Calculated properties

DD-r2SCAN run on zinc-blende GaP (F-43m), Re on Ga's site, net spin 0 μB at charge 0 and 1 μB at charge -1 finished: configuration coordinate displacement ΔQ for the 0/-1 transition = 2.03 amu^½ Å, ΔR_max between charge states 0 and -1 = 0.12 Å
r2SCAN+rVV10 run on organosilicate glass (SiCOH) in porous form (methyl:Si = 2:3, cell formula Si27C18O45H54), one NO molecule, static structure, most stable location in one simulation box, center-to-nearest-atom distance in undisturbed glass: 2.78 Å, shortest contact: O···H 2.70 Å (remark: the glass is a bond-switching model; the search can miss sites where the gas takes an electron or reacts) finished: maximum guest harmonic frequency in the frozen-host approximation = 1970 1/cm, rigid-host harmonic frequency ω of guest mode 2 (in descending order of frequency) = 140 1/cm, guest harm. vib. freq. (3rd highest, glass fixed) = 90 1/cm, rigid-host harmonic frequency ω of guest mode 4 (in descending order of frequency) = 80 1/cm, rigid-host harmonic frequency ω of guest mode 5 (in descending order of frequency) = 60 1/cm
HISS + one-dimensional multiphonon theory with HSE06 coupling run on wurtzite AlN (P63mc), Sc on Al's site next to interstitial H, net spin 1 μB at charge 0 and 0 μB at charge -1 (remark: one charge is never the lowest (negative U); other routes probably dominate; such values missed their lab check badly, and real capture can be far faster) finished: σp(T = 300 K) for direct multiphonon capture of a hole at a defect of charge -1 = 2.8e-18 cm²
one-shot HSE06 on r2SCAN+rVV10 orbitals and geometries run on a free-standing (110) film of 6 cation layers cut from rutile (P42/mnm) TiO2, 2×1 cell, bare, doped with 1 Ca for Ti and 1 O vacancy per 38 Å² cell, dopants in the outermost cation layer (remark: not checked against measurements; one-shot gaps come out too wide in this compound; the k-mesh can miss a band edge) finished: electron affinity (E_vac − EC), near-dopant face = 3.40 eV, electron affinity χ on the far side of the film = 4.42 eV, calculated band gap (counting any surface states) = 3.9 eV
transition-state theory on HSE06-D3(BJ)//r2SCAN+rVV10 run on (110) surface of germanium with every outermost atom terminated by a single hydrogen atom, etch step (*Ge)Ge(OH)3 + H2O(g) + NH3(g) → *GeH + Ge(OH)4(g) + NH3(g) (H2O breaking the last Ge-Ge back bond, with NH3 as the proton's relay; once the site has reacted with 2 H2O), simulation box with 1.36 nm² in-plane area (remark: r2SCAN+rVV10 missed its lab check on barriers) finished: log₁₀[k(25 °C)/s⁻¹] for reaction from the adsorbed complex = -3.8, log₁₀[k(250 °C)/s⁻¹] for reaction from the adsorbed complex = 3.1, log₁₀[k(600 °C)/s⁻¹] for reaction from the adsorbed complex = 6.8
LAK with a full core hole on r2SCAN geometries run on InGaZnO4 (amorphous, quench rate = 3 K/ps), O atom (of a hydroxyl; neighbours Ga at 1.84 Å (which has 4 O), In at 2.12 Å (5 O); H at 1.004 Å; 1.0 Å from the defect) at interstitial H (charge +1; as a hydroxyl; nearest metals Ga at 2.4 Å, In at 2.6 Å, Zn at 2.7 Å, Zn at 2.7 Å and Ga at 2.9 Å), broadening of 1 eV, energy axis shifted so the ZnO peak matches experiment (remark: such values missed their lab check; a learned potential made the glass) finished: O K-edge onset energy (σ = 0.25 Mb) = 533.49 eV, intensity-weighted mean energy of the O K-edge absorption (528–548 eV) = 539.55 eV, energy position of peak 1 of 2 in the O K-edge X-ray absorption near-edge structure = 537.0 eV, absorption peak position E_peak at the O K edge (peak 2 of 2) = 539.7 eV
optB86b-vdW on r2SCAN geometries run on V2N (P-31m), interstitial Na (remark: not checked against measurements) finished: solution energy of Na relative to bulk Na = 7.02 eV
rev-vdW-DF2 run on AlH3F* on Al-terminated D0₂₃ (tI16) ZrAl3(110) finished: minimum Al-Al bond length between adsorbate and surface = 2.62 Å, d_min(Al–Zr), adsorbate Al to surface Zr = 2.98 Å, d_min(F–Al), adsorbate F to surface Al = 1.90 Å, d_min(H–Al), adsorbate H to surface Al = 1.75 Å, d_min(H–Zr), adsorbate H to surface Zr = 1.99 Å, d_Al–F of the adsorbed species = 1.83 Å
DFT (PBEsol) run on Al (aluminum) (Fm-3m), randomly distributed substitutional F on Al sites, 5.8 for every 100 atomic sites of the perfect crystal (remark: many defects may have changed form on relaxing) finished: electronic density of states at the Fermi energy, N(EF) = 0.38 states/(eV atom)
r2SCAN+rVV10 run on single Cd atom on freestanding monolayer 1H-WSe2 with one W and three adjacent Se atoms removed from the upper face, where the adatom comes to rest after approaching the upper face (remark: this method missed its lab check) finished: Δz from the sheet mid-plane (positive upward) = 0.88 Å
HSE06 on r2SCAN geometries run on Te-doped GaAlAs2 (P-4m2, 3.12% of As sites substituted, 6.8×10²⁰ cm⁻³), ordered alloy, neutral dopants in a periodic supercell, undoped r2SCAN lattice parameters, without SOC (remark: not checked against measurements) finished: Ω_cell × rms electron–dopant matrix element Mkk′ for k and k′ 1.11 Å⁻¹ apart at 0.00 eV from the band edge = 22 eV Å³
DD-r2SCAN run on β-Ga2O3 (C2/m), Be on Ga's site next to Mg on Ga's site, in its lowest form at each charge (remark: the pair may not be bound; not checked against measurements) finished: relaxation volume in charge state -2 with the Fermi level at the valence band maximum = -3.1 Å3, V_rel (q = -2, EF = CBM) = -17.4 Å3, strain derivative of the defect formation energy, dE_f/dε, for biaxial tension in the (001) plane, q = -2, EF at the VBM = 29 meV/%, slope of defect formation energy vs. tensile strain, uniaxial stress along [100], charge -2, Fermi level at the valence band edge = -8 meV/%